* monoclinic BaMgTiF7 (space group P21/c): r2SCAN+U bulk elastic modulus 61 GPa
* triclinic Ca4GeN4 (space group P-1): DFT (r2SCAN) NN Ge–N separation 1.89 angstrom, NN Ca–N separation 2.34 angstrom
* orthorhombic FeCoGe4 (space group Cmmm): DFT (r2SCAN) unscreened free-carrier plasma energy ħω_p 2.74 eV, smallest principal Drude plasma energy ħω_p 2.17 eV, ħω of the lowest plasmon 17.96 eV, solar absorptance at zero transmittance 56 %, T_vis of a 10 nm film 24 %, hyperbolic window width 0.10 eV
* trigonal BaGaAlH2 (space group P3m1): DFT (r2SCAN) volume 18.0 Å³/atom
* tetragonal ScMgSn (space group P4/nmm): DFT (r2SCAN) mean Bader basin volume V_Bader of Sc 14.2 Å^3, mean Bader basin volume V_Bader of Mg 7.5 Å^3, mean Bader basin volume V_Bader of Sn 47.3 Å^3
* monoclinic SbF3 (space group C2/m), 121Sb nuclear gamma resonance (NGR) spectrum: r2SCAN+rVV10 isomer shift (IS) at the Sb site relative to InSb -7.02 mm/s, Mössbauer quadrupole coupling of antimony 16.47 mm/s, zz component of the Sb electric-field-gradient tensor in its principal axis system -37.6 ×10²¹ V/m², Sb-site field-gradient asymmetry parameter 0.03
* ScZr2Ir3 (space group P4/mmm): DFT (r2SCAN) formation energy per atom -0.95 eV/atom
* Bi6Cr2O15 (space group Ccc2): r2SCAN + spin-orbit coupling spin-splitting energy ΔE (VB) 6 meV, conduction-band spin splitting 7 meV, conduction-band spin-splitting coefficient α 0.09 eV Å